Computed values

Task: estimate the ωB97X-D3(BJ) result for the product complex of the gas-phase ligand exchange Ir(acac)3 + AlH3 → IrH(acac)2 + AlH2(acac) (singlet; acac: acetylacetonate).
Answer: O-Al Mayer bond order (additional bond between the two reactants) 0.38 and total Hirshfeld charge on the first reactant's atoms 0.04 e

Q: What does one-shot HSE06 on r²SCAN+rVV10 orbitals and geometries give for a freestanding (111)-oriented ZrO$_{2}$ thin film 6 cation layers thick, cut from the ferroelectric orthorhombic Pca2_1 phase (polar axis c, with 1 × (OH⁻ added on the positive face and H⁺ added on the negative face), doped with 1 Si for Zr per 46 Å² cell, dopants in the outermost cation layer at the polarization's negative face) (remark: the same calculation in r2SCAN+rVV10 missed its lab check; includes a lasting rearrangement of the host)?
A: The segregation energy from the film's middle (negative if favorable) is -1.413 eV per Si.